Simulation summary

compound	symmetry	functional	total magnetic moment per atom [μB per atom]
KZnGaP2	I-4m2, #119	r²SCAN	0.00